Calculated properties

* Si–N bond cleavage by aqueous HF$_{2}$⁻ in the silicon nitride cluster model SiF$_{3}$-NHSiH$_{3}$, 3 further explicit waters, etchant at 1 mol/L, an alternative to the lowest path found, associative path: ωB97M-V/SMD//B3LYP-D4 (remark: this method missed its lab check; the vibrations don't confirm a saddle; ωB97M-V's Si-N barriers are far below those from measured etch rates) Gibbs energy barrier at 25 °C (largest rise from the reactants or any minimum reached first) 28.9 kJ/mol
* gaseous SiMe2(OiPr)⁺, singlet, cation of: isopropoxodimethylsilicon: ωB97X-D3(BJ) zero-point energy 4.721 eV
* Si$_{3}$Ge (P-4m2) doped with aluminum to 2.5×10²⁰ cm⁻³ (2.08% of the germanium sites), ordered alloy, periodic array of neutral dopants, at the undoped r2SCAN lattice, no spin-orbit coupling: LAK on r2SCAN geometries (remark: not checked against measurements) energy of the conduction valley at 0.33 of the way from Γ to Z relative to the band edge (undoped host) 0.156 eV, change on doping in the energy of the conduction valley at 0.33 of the way from Γ to Z relative to the band edge -0.011 eV
* appearance of Cl⁺ from gaseous TaCl$_{5}$ under electron impact (co-products: TaCl$_{4}$ + 2 e⁻): r2SCAN-D4//ωB97X-D3(BJ) (remark: not checked against measurements) thermochemical threshold energy at 0 K 16.80 eV
* Ni(iPr-dad) adsorbed on Al/Ni-terminated NiAl(110), iPr-dad: 1,4-diisopropyl-1,4-diazabutadiene: r2SCAN+rVV10//rev-vdW-DF2 (remark: the same calculation in rev-vdW-DF2 missed its lab check) formation energy (against Ni(s), CH4(g), NH3(g) and H2(g)) 7.89 eV
* chlorine–antimony neutral-atom pair in isolation, lowest electronic state found: scalar-relativistic r2SCAN energy of the next electron configuration found above the lowest (0.3 Å apart) 0.46 eV, energy of the next electron configuration found above the lowest (0.45 Å apart) 0.01 eV, energy of the next electron configuration found above the lowest (0.6 Å apart) 0.03 eV, energy of the next electron configuration found above the lowest (0.7 Å apart) 0.75 eV
* silicon (100) surface in the 2×1 reconstruction with one hydrogen atom bonded to each dimer atom, O atom (in C2H5O; bonded to C, and to Si of the surface) of reacted MeCHO (turned into C2H5O (with H from the slab, on Si)), coverage 0.85 per nm²: r2SCAN on r2SCAN+rVV10 geometries (remark: other products may be lower) Bader charge of O (ground state) -1.39 e, Bader charge of O (with the core hole, counting its charge) -0.81 e, adsorbate's gain of Bader electrons with the core hole (which overstates the charge transfer) 0.22
* Al$_{2}$O$_{3}$, recoil event initiated on the oxygen sublattice, corundum structure, bonded to 4 Al, 190-atom cell at 0 K, kicked along [1 -0.64 -0.36 -0.5], 54° from pointing at a bonded neighbour, on a line that passes 0.7 Å from the O atom 2.6 Å ahead: r2SCAN molecular dynamics (remark: this method missed its lab check in oxides) threshold displacement energy (for any lasting damage) 31.1 eV, threshold displacement energy (for a Frenkel pair, not necessarily of the struck atom) 31.1 eV
* gas-phase reaction Ga(NH2)2(NMe2) → Ga(NH2)(NMe2) + NH2: a collision-limit estimate on CCSD(T)//PBE0-D3(BJ) (remark: not checked against measurements) log10 of an upper bound on the high-pressure rate constant in s⁻¹ (200 °C) -23.1, log10 of an upper bound on the high-pressure rate constant in s⁻¹ (300 °C) -15.8, log10 of an upper bound on the high-pressure rate constant in s⁻¹ (400 °C) -10.8
* polar o-ZrO$_{2}$ co-doped with cation-site La (6.25%) and anion-site F (3.12%), stress-free, one quasi-random Zr30La2O62F2 cell, single domain, axis 1 the long one and 3 along the polarization as counted from fluorite: GGA-PBEsol (remark: not checked against measurements) piezoelectric constant e33 -1.55 C/m², piezoelectric constant e31 -1.59 C/m², piezoelectric constant e32 -1.56 C/m², piezoelectric constant e15 -0.25 C/m², piezoelectric constant e24 0.83 C/m²
* gas-phase dissociative ionization e⁻ + GaMeI2 → GaI2⁺ + CH3 + 2 e⁻: PBE0-D3(BJ)//ωB97X-D3(BJ) (remark: not checked against measurements) thermochemical threshold energy at 0 K 10.30 eV
* gas-phase ion-pair formation e⁻ + TaF5(NCMe) → TaF5⁻ + MeCN⁺ + e⁻, NCMe: acetonitrile: r2SCAN-D4//ωB97X-D3(BJ) (remark: not checked against measurements) thermochemical threshold energy at 0 K 11.61 eV
* the gas-phase ion-pair formation e⁻ + TiH3(SH) → TiH3⁺ (rearranged) + SH⁻ + e⁻: r2SCAN-D4//ωB97X-D3(BJ) (remark: not checked against measurements) thermochemical threshold energy at 0 K 8.44 eV
* polar orthorhombic (Pca21) HfO2 with Ti on 6.25% of the cation sites, (111) film at +1% biaxial strain, one quasi-random Hf30Ti2O64 cell, single domain, axis 1 the long one and 3 along the polarization as counted from fluorite: r2SCAN+rVV10 (remark: not checked against measurements) piezoelectric constant d33,f of a clamped film (along its normal) -1.44 pm/V
* Si on B's site beside a vacancy of N in free-standing monolayer h-BN: r2SCAN+rVV10 + spin-orbit coupling (remark: such values missed their lab check) transition level above valence band (+2/+1) -1.59 eV, transition level relative to the vacuum level (+2/+1) -7.63 eV, transition level above valence band (+1/0) 0.62 eV, transition level relative to the vacuum level (+1/0) -5.42 eV, transition level above valence band (0/-1) 4.25 eV, transition level relative to the vacuum level (0/-1) -1.79 eV
* Y5Ge3 (P63/mcm), r2SCAN structure: PBEsol + Boltzmann transport with a constant relaxation time (remark: the same calculation in r2SCAN missed its lab check on Hall coefficients for a constant mean free path) ordinary weak-field Hall coefficient at 295 K (negative if electron-like) (field along a) -21.2 ×10⁻¹⁰ m³/C, ordinary weak-field Hall coefficient at 295 K (negative if electron-like) (field along c) -29.1 ×10⁻¹⁰ m³/C, ordinary weak-field Hall coefficient at 295 K (negative if electron-like) (averaged over directions) -23.8 ×10⁻¹⁰ m³/C
* rutile MgF2 (P42/mnm), interstitial Si: HSE (remark: a lower state may be missing; a charge may not be stable; this method missed its lab check) lowest stable charge -3 e
* inward diffusion of N at the Si-terminated MnP-type RhSi(011) surface, axes b < a < c, 1.3 N atoms/nm², from its most stable site on the surface to that up to 2.15 Å deep: RPBE + harmonic transition-state theory on rescaled rev-vdW-DF2 geometries and vibrations (remark: not checked against measurements) log10 of the rate constant in s⁻¹ (200 °C) -5.6, log10 of the rate constant in s⁻¹ (300 °C) -2.4, log10 of the rate constant in s⁻¹ (400 °C) -0.1
* clean strained-Ge (001) surface (2×1, −1.5% in-plane strain), reaction BH3(g) → BH2* + H* (dissociative adsorption) at the two atoms of one dimer (bare Ge and bare Ge), 2.48 nm² cell: rev-vdW-DF2//r2SCAN+rVV10 (remark: r2SCAN+rVV10 missed its lab check on barriers) activation barrier (from the adsorbed state) 0.19 eV, transition-state energy (relative to the separated reactants) -0.98 eV
* aqueous [Ni(C3H4N2)(H2O)5]²⁺, octahedral, triplet, ligand bound by 1 ring N, protonated at ring N; ligand, in any protonation state: pyrazole: B3LYP-D4/C-PCM with 12 explicit outer waters mean bond length from Ni to the ligand's ring N 2.055 Å, mean bond length from Ni to water 2.107 Å, number of hydrogen bonds donated to the outer waters 10, number of hydrogen bonds accepted from the outer waters 3
* a single Mo adatom on Ru(0001) with Ni in a quarter of its top layer: r2SCAN+rVV10 (remark: this method missed its lab check on metal adatoms; the added element's arrangement is assumed) adsorption energy from the free atom (negative if bound) -5.043 eV
* Al(C$_{2}$H$_{5}$)I$_{2}$ on Al/Sc-terminated Al$_{3}$Sc(111): detailed balance with unit sticking on RPBE//rev-vdW-DF2 (remark: the same calculation in rev-vdW-DF2 missed its lab check on binding energies; some starts fell apart, so it may be short-lived) log10 of the desorption rate constant in s⁻¹ (200 °C) 6.8, log10 of the desorption rate constant in s⁻¹ (300 °C) 8.7, log10 of the desorption rate constant in s⁻¹ (400 °C) 10.0
* non-crystalline SiO$_{2}$ carrying 4.1 OH per nm² of surface, C atom (in C4H10AlO; bonded to 3 H and Al) of reacted AlMe2(OiPr) (split into C4H10AlO (on O) and CH3 (on Si)), coverage 0.69 per nm²: r2SCAN on r2SCAN+rVV10 geometries (remark: one small patch, and a learned potential made the glass; the surface is metastable, as it has a lower form; other products may be lower) Bader charge of C (ground state) -0.78 e, Bader charge of C (with the core hole, counting its charge) -1.42 e, adsorbate's gain of Bader electrons with the core hole (which overstates the charge transfer) 0.11
* Ni2Al3 (P-3m1), O trapped at a vacancy of Al, the lowest of the inequivalent Al sites, O next to 3 Al, one Ni atom moved from its own site to a site of Al, including the vacancy's formation, O taken from O2 gas, removed Al referred to the pure element: RPBE on rescaled r2SCAN geometries (remark: not checked against measurements) solution energy (without zero-point energy) 0.01 eV, solution energy (with zero-point energy from r2SCAN) 0.04 eV